Y4SiSb2 (I-42d), Bi substituting for Sb, 1 in 8 | r²SCAN | N(E) within ~0.4 eV of E_F: 0.767 states/eV per atom
PdAsS (0 0 1) surface (P2₁3), thickness t = 11.8 Å | r²SCAN | conduction band minimum below the vacuum level: 5.1 eV
TiVO₃ (R3̄), N on the O site, 1/24 substitution | r²SCAN+rVV10 (remark: doubtful: the moment doesn't fit the electron count, so bands are partly filled on this k-mesh) | total spin magnetic moment of the cell: 0.556 Bohr magnetons | largest atomic spin magnetic moment: 1.984 Bohr magnetons
beryllium diphosphide (BeP₂) (C2/c), Co on the P site (site 1 of 5), 1/48 substitution | LDA (remark: doubtful: it includes the strain energy of another functional's geometry) | substitution energy: 2.4 eV
germanium disulfide (GeS₂) (P4₂/nmc), Te on the S site, 1/16 substitution | LDA+SOC (remark: doubtful: it includes the strain energy of another functional's geometry) | substitution energy: 1.0 eV
PdAg4Zn5 (P4/mmm), (110) surface, 8.8 Å film | r²SCAN | N(E) within ~0.2 eV of E_F: 0.319 states/eV per atom
In5Ga2P4As3 (Cm), neutral As vacancy (next to 1 Ga and 3 In), 42-atom cell, from the pure elements | r²SCAN+D3(BJ) (remark: doubtful) | formation enthalpy: 2.8 eV
WMo (0 1 0) surface (Amm2), thickness t = 4.4 Å | EAM (force field) | E_surf: 2.4 J m⁻²
Pd₇SnGe₂ (Fmmm) | PBEsol | N(E) within ~0.4 eV of E_F: 0.327 states/eV per atom
USSe (Pnma) | rev-vdW-DF2 (remark: doubtful: it includes the strain energy of another functional's geometry) | heat of formation: -1.4 eV per atom
BiAs₃S₆ (P2₁/m), atomically thin sheet, 2-layer | HSE12 | ionisation energy: 5.7 eV
ScPd2Ag (P4/mmm), neutral Sc vacancy, 32-atom cell, from the pure elements | r²SCAN | formation enthalpy: 2.5 eV
CaAs₂ (0 0 1) surface (Pnma), thickness t = 15.5 Å | r²SCAN+D3(BJ)+SOC (remark: doubtful: it includes the strain energy of another functional's geometry) | E_surf: 0.9 J m⁻²
Mg₂Hg₄Se₃Te₃ (P1) | HSE06 | theoretical largest energy gap near the Fermi level: 0.473 eV | theoretical electronic gap between occupied and empty levels: 0.473 eV
scandium monosulfide (ScS) (P6₃/mmc) | r²SCAN | length of lattice vector a: 3.614 Å | lattice parameter c: 6.372 Å | mass per unit volume: 3.550 g cm⁻³ | average nearest-neighbor distance: 2.625 Å | separation of the closest pair of atoms: 2.625 Å; vs observed: ScS (Fm-3m): density 3.66 g/cm³ (x-ray)
InAl₂B₂As₅ (112̄0) surface (R3m), thickness t = 3.8 Å | r²SCAN+D3(BJ) | E_surf: 0.5 J m⁻²